DFT results

Formula & Space group & Functional & Result \\
\hline
rhombohedral InLaNi$_2$O$_6$ & R3, #146 & PET-OMat-S (machine-learned potential) & softest optical mode frequency at q = 0 (negative if unstable) 108.2 cm^-1 \\
tetragonal AlSb$_2$Ti & P-4m2, #115 & TPSS & computed band gap 0.00 eV \\
monoclinic CoF$_4$Li & P2$_1$/c, #14 & PBE & computed band gap 0.37 eV \\
orthorhombic O$_4$SiTi & Cmmm, #65 & PBE & polycrystalline shear wave velocity 5.837 km/s; θ$_D$ from the mean sound velocity 915.1 K \\